First-principles data

| compound | symmetry | theory | remark | result |
|---|---|---|---|---|
| chromium vanadium chloride CrV$_{2}$Cl$_{6}$ | P$\bar{1}$ | r2SCAN+U+rVV10 shifted to the HSE06 gap | - | static index of refraction (electronic only) 1.84; ε$_{∞}$ 3.39; optical constant n at 589 nm 1.88; birefringence Δn at long wavelengths 0.089; birefringence (λ = 589 nm) 0.102; Abbe number 33 |
| copper chromium oxide Cu$_{6}$CrO$_{8}$ | Pm$\bar{3}$ | HSE06 | - | theoretical smallest valence-to-conduction band separation at the same k-point 2.51 eV |
| BaP6N12H4 | Fmm2 | r2SCAN | - | average volume per atom 11.2 Å^3/atom |
| Y$_{2}$Fe$_{2}$RhIr$_{2}$B$_{4}$ | Fmmm | r2SCAN | - | density of states at the Fermi level with spin-orbit coupling 0.50 per eV per atom; binding energy per atom relative to free atoms (SOC included) 6.05 eV/atom |
| intermetallic ScPtCuAu | I$\bar{4}$m2 | r2SCAN | - | R(450 nm) 52 %; R(550 nm) 58 %; R(633 nm) 55 %; R(650 nm) 54 % |
| bismuth iron oxide BiFeO$_{4}$ | I4$_{1}$/a | r2SCAN+U shifted to the HSE06 gap | - | static index of refraction (electronic only) 2.90; ε$_{∞}$ 8.40; optical constant n at 589 nm 3.24; birefringence Δn at long wavelengths 0.040; birefringence (λ = 589 nm) 0.701; absorption threshold for vertical transitions at α = 1 μm⁻¹ 1.03 eV |
| intermetallic AgAu$_{5}$Al | P4/mmm | r2SCAN | - | second-order elastic constant C$_{11}$ 153 GPa; second-order elastic constant C$_{12}$ 112 GPa; second-order elastic constant C$_{13}$ 120 GPa; second-order elastic constant C$_{33}$ 151 GPa; second-order elastic constant C$_{44}$ 39.0 GPa; second-order elastic constant C$_{66}$ 14.6 GPa |
| zinc manganese iodide Zn$_{2}$MnI$_{6}$ | C2/m | r2SCAN+U+rVV10 | - | E above hull 41 meV per atom; mass density 4.91 g/cc; formation enthalpy with spin-orbit coupling -0.674 eV/atom |
| MgZn2-type BaMg$_{2}$ | - | r2SCAN | metallic, and in good metals electrons carry most of the heat | electronic part of the thermal conductivity at 300 K derived from the electrical resistivity via the W–F law 13 W m-1 K-1; Pugh ratio (K/G) 1.67; longitudinal sound velocity 3.66 km s⁻¹; shear wave velocity 2.11 km s⁻¹; average speed of sound 2.34 km s⁻¹; Debye temperature 215 K; lower limit of lattice thermal conductivity 0.42 W m-1 K-1 |
| barium copper silicide BaCu$_{2}$Si | Cmcm | r2SCAN | - | average volume per atom 21.1 Å^3/atom |
| Pd2PtTe4 | C2/m | r2SCAN | - | Pd 4d PDOS per atom integrated over occupied states 9.2; E$_{F}$-referenced center of mass of the occupied Pd 4d partial DOS -3.43 eV; Pt 5d PDOS per atom integrated over occupied states 8.9; E$_{F}$-referenced center of mass of the occupied Pt 5d partial DOS -3.81 eV; Te 5s PDOS per atom integrated over occupied states 1.9; E$_{F}$-referenced center of mass of the occupied Te 5s partial DOS -11.93 eV |
| intermetallic Hf$_{4}$Ti$_{3}$ | P6$_{3}$/m | r2SCAN | - | average volume per atom 20.2 Å^3/atom |